When the reaction triazole* → triazole at a full inhibitor layer of 1,2,4-triazole (bound by triazole + OH* → C2H2N3* + H2O; 2.7 per nm²) on OH-terminated amorphous Al$_2$O$_3$ (7.2 OH nm⁻²) (1.11 nm² supercell) is calculated with ωB97M-V//r2SCAN+rVV10 (remark: r2SCAN+rVV10 missed its lab check on layers' densities and losses; one patch of a glass that a learned potential made; the slab has a lower form), the reaction energy to the adsorbed products is 0.51 eV, the energy change of reaction, with the gaseous product released from the surface is 1.85 eV and the reaction energy for desorption of the gaseous product is 1.35 eV.
When a Si$_{\mathrm{N}}$ center in monoclinic ordered In$_{0.125}$Al$_{0.875}$N (Cm) (atomically ordered alloy, substitution at the 2a Wyckoff site, 4 neighbouring Al atoms, average site–Al distance 1.94 Å, atoms exchanged with the pure elements) is calculated with rev-vdW-DF2 with HSE06 band edges (remark: not checked against measurements), the formation energy with the Fermi level at midgap is 7.30 eV and the equilibrium charge state for a mid-gap Fermi level is 0.00 e.
We ran ωB97M-V/SMD//B3LYP-D4 on the fourth intermediate in the aqueous cleavage of the Si-Sn bond of SiF3-SnH3 (a cluster model of SiGeSn) by OH⁻ (3 further explicit waters, etchant at 1 mol/L, associative path; at this point: with the bond broken and a new group on the center) and found that its IAO-derived charge of the silicon center is 2.00 e and its IAO-derived partial atomic charge on the Sn being displaced is -0.11 e.
When SiMe3(NMe2) adsorbed on α-quartz SiO2(0001) with 9.7 geminal silanols per nm² (coverage 0.70 per nm², intact) is calculated with rev-vdW-DF2//r2SCAN+rVV10 (remark: the same calculation in r2SCAN+rVV10 missed its lab check), the energy of adsorption, negative when adsorption is favorable is -0.76 eV.
We ran DFT-HSE06 on Dy-doped polar orthorhombic Hf$_{0.5}$Zr$_{0.5}$O$_2$ (Pca2₁) with Dy on 12.5% of cation sites and charge-compensating vacancies on 3.12% of O sites (fully relaxed, one Hf$_{14}$Zr$_{14}$Dy$_4$O$_{62}$ special quasirandom structure (SQS), single-domain, x_1 along the long axis and x_3 along P, with P referenced to fluorite) (remark: not checked against measurements; functionals disagree widely) and found that its piezoelectric charge constant d33 is -0.4 pm/V and its d33,f (clamped film, along c) is -1.09 pm/V.
We ran DD-RSH-CAM on a Ni$_{\mathrm{Mo}}$ center in 2H-MoS$_2$ (remark: a charge may not be stable; this method missed its lab check) and found that its highest stable charge state is 0.00 e and its lowest charge state that is stable is -4 e.
We ran LAK + Boltzmann transport with a constant mean free path on Zr3Hg (Pm-3n) (r2SCAN structure) (remark: the same calculation in r2SCAN missed its lab check) and found that its normal Hall coefficient at 295 K (low field, negative for n-type conduction) is 2.80 ×10⁻¹⁰ m³/C.
When an O atom (neighbours Ga at 1.91 Å (which has 4 O), In at 2.12 Å (5 O), In at 2.19 Å (5 O); H at 2.20 Å; 2.2 Å from the defect) at interstitial H (charge 0; as H on metal; nearest metals Zn at 1.7 Å, In at 2.2 Å, In at 2.8 Å, In at 3.0 Å and Ga at 3.2 Å) in amorphous InGaZnO_x (In/Ga/Zn molar ratio 10/1/1) is calculated with LAK on r2SCAN geometries (remark: a learned potential made the glass; the structure isn't a minimum in HSE06; this form is never the stable one in HSE06), the ¹⁷O Fermi contact term is -59.0 MHz, the smallest-magnitude principal value of the ¹⁷O hyperfine tensor is -33.0 MHz, the ¹⁷O HFC tensor principal value of intermediate magnitude is -34.0 MHz and the largest-magnitude principal value of the ¹⁷O hyperfine tensor is -109 MHz.